Simulation summary

| Compound | Space group | Method | Cell volume per atom [Å³ per atom] |
|---|---|---|---|
| cesium hexabromoselenate (Cs<sub>2</sub>SeBr<sub>6</sub>) | Fm-3m, No. 225 | DFT-LDA | 31.4 |